DFT results

[r2SCAN meta-GGA] AgPd9Hf2 (No. 123): interband imaginary permittivity ε″ at 0.5 eV = 39, interband imaginary permittivity ε″ at 0.75 eV = 37, interband imaginary permittivity ε″ at 1 eV = 18, interband imaginary permittivity ε″ at 1.25 eV = 13, interband imaginary permittivity ε″ at 1.5 eV = 14, interband imaginary permittivity ε″ at 2 eV = 29
[r2SCAN meta-GGA] PdHfSi (No. 62): absolute value of eQV_zz/h at the palladium nucleus = 32.8 MHz, highest Pd NQR frequency = 9.63 MHz, silicon electric field gradient (Vzz) = 2.00 ×10²¹ V/m², quadrupole asymmetry parameter for silicon = 0.14
[r2SCAN meta-GGA] Ca2Ni6SiP (R-3m): average QTAIM charge of Ca = 1.41 e, average QTAIM charge of Ni = -0.38 e, average QTAIM charge of Si = 0.16 e, average QTAIM charge of P = -0.70 e
[r2SCAN meta-GGA] CaAs2 (No. 11): elastic stiffness C46 = 1.3 GPa